Computed values

Q: What does PBE0@PBE give for a 2D sheet of ordered InSe0.5S0.5 (R3m, no. 160) (3 layers) (remark: doubtful)?
A: The valence band maximum below the vacuum level is 6.7 eV.

Q: What does PBE+D3(BJ) give for the (001) surface of MgSn2O5 (Cmcm) (10.2 Å film) (remark: doubtful: it includes the strain energy of another functional's geometry)?
A: The surface energy σ is 1.8 J/m^2.

Task: estimate the PBEsol result for YSc2InN4 (P2/m, no. 10).
Answer: bulk elastic modulus 190 GPa

Q: What does PBE give for YScInN3 (Imm2, no. 44)?
A: The cell volume per atom is 13 Å3/atom.

Task: estimate the PBE+D3(BJ) result for a 2D sheet of ReSTe (R3m, no. 160) (1 layer).
Answer: mean density of states in a window of roughly ±0.2 eV centred on E_F 0.754 states/eV per atom

Task: estimate the PBE result for a W2MoSi6(001) slab (C2/m, no. 12) (17.9 Å film).
Answer: work function Φ 4.0 eV

Task: estimate the PBE result for the (11-20) surface of ZrWC (P3m1) (6.2 Å film) (remark: doubtful: it includes the strain energy of another functional's geometry).
Answer: surface energy σ 2.6 J/m^2

Task: estimate the AM05 result for a BaPtSi3(100) slab (I4mm, no. 107) (4.4 Å film).
Answer: calculated E_gap 0.0 eV
Experiment gives bulk BaPtSi3 (BaNiSn3 type, I4mm) a band gap of 0 eV (a metal, no gap).

Task: estimate the rev-vdW-DF2 result for a 2D sheet of monoclinic TaTe2 (C2/m, no. 12) (1 layer).
Answer: work function Φ 5.0 eV

Q: What does LDA give for NaScSTe (R3m, no. 160)?
A: The bulk elastic modulus is 48 GPa.

Task: estimate the PBEsol result for Li3MnO2F2 (Cmmm).
Answer: largest single-site spin moment (m_max) 3.480 μ_B

Q: What does r²SCAN give for a B2 RuAl(110) slab (8.4 Å film)?
A: The work function Φ is 4.7 eV.

Task: estimate the PBE+D4 result for As substituting for Si in FeB-type LaSi (Pnma) (1 in 16) (remark: doubtful: it includes the strain energy of another functional's geometry).
Answer: ΔE_sub -0.7 eV

Task: estimate the vdW-DF-C09 result for an In2GaAs3(010) slab (Cc, no. 9) (19.0 Å film).
Answer: calculated E_gap 0.5 eV

Q: What does LDA give for a B20-type MnGe(001) slab (7.1 Å film)?
A: The mean density of states in a window of roughly ±0.2 eV centred on E_F is 0.860 states/eV per atom, the spin polarisation near the Fermi level is -0.19 % and the largest single-site spin moment (m_max) is 2.851 μ_B.

Task: estimate the PBE result for a (110)-oriented slab of HfCd (about 9 Å thick ({100} on the underlying cubic axes), with Li for the outermost Cd).
Answer: mean density of states in a window of roughly ±0.2 eV centred on E_F 1.041 states/eV per atom

Q: What does LDA give for In2GaTe2Se (P3m1, no. 156)?
A: The mean density of states in a window of roughly ±0.4 eV centred on E_F is 0.379 states/eV per atom.

Task: estimate the AM05 result for an YInTeSe(11-20) slab (R3m, no. 160) (6.3 Å film) (remark: doubtful: it includes the strain energy of another functional's geometry).
Answer: surface energy σ 0.6 J/m^2

Task: estimate the PBEsol result for a neutral S vacancy in CdHgSTe (R3m) (28-atom cell, from the pure elements) (remark: doubtful).
Answer: defect formation energy 1.6 eV

Q: What does rSCAN give for zinc-blende BP (F-43m) (remark: doubtful: it includes the strain energy of another functional's geometry)?
A: The formation enthalpy is -0.5 eV atom⁻¹.
Experiment gives it a formation enthalpy of -27.6 kcal/mol (cubic, 298 K).

Task: estimate the rev-vdW-DF2 result for an ordered Ga0.5Al0.5Sb0.75As0.25(11-20) slab (R3m, no. 160) (10.8 Å film).
Answer: calculated E_gap 0.6 eV

Q: What does optB88-vdW give for antimony replacing phosphorus (4-fold site) in a sheet of PTaC2 (1 in 8)?
A: The mean density of states in a window of roughly ±0.4 eV centred on E_F is 0.276 states/eV per atom.

Task: estimate the rSCAN result for the (10-10) surface of Sc2InGaO6 (P-3m1) (5.8 Å film).
Answer: conduction band minimum below the vacuum level 4.4 eV

Task: estimate the PET-MAD-S 1.6 (machine-learned potential) result for BAlAsSb (P3m1, no. 156).
Answer: cell volume per atom 21 Å3/atom

Q: What does PBE+D3(BJ) give for a 2D sheet of BiSb3S3Te3 (Cm, no. 8) (1 layer)?
A: The average nearest-neighbor distance is 2.840 Å, the height difference Δz between the highest and lowest atoms is 7.203 Å, the unit-cell parameter a is 4.081 Å and the lattice constant b is 7.038 Å.

Q: What does rSCAN give for a sheet of ZnSiCl6?
A: The valence band maximum below the vacuum level is 7.9 eV.

Q: What does r²SCAN give for CaMg2WO6 (P21/c, no. 14)?
A: The mean separation ⟨d⟩ between calcium and its 6 closest neighbors is 2.366 Å and the mean separation ⟨d⟩ between magnesium and its 6 closest neighbors is 2.190 Å.

Q: What does HSE06@PBE give for InAlSe3 (R3c, no. 161)?
A: The calculated E_gap is 1.0 eV.

Task: estimate the PBE result for NaH (Fm-3m, no. 225).
Answer: harmonic mean of the directional hole effective masses 1.484 mₑ

Task: estimate the RPBE result for a NiFe(11-20) slab (P-6m2, no. 187) (6.2 Å film).
Answer: mean density of states in a window of roughly ±0.2 eV centred on E_F 0.968 states/eV per atom, spin polarisation near the Fermi level -71.29 % and largest single-site spin moment (m_max) 3.130 μ_B

Q: What does r2SCAN+rVV10 give for a (010)-oriented slab of WGeSi (about 8 Å thick ({001} on the underlying tetragonal axes))?
A: The mean density of states in a window of roughly ±0.2 eV centred on E_F is 0.540 states/eV per atom.

Q: What does PBEsol give for the (001) surface of rock-salt ScS (Fm-3m) (12.9 Å film)?
A: The surface energy σ is 0.6 J/m^2.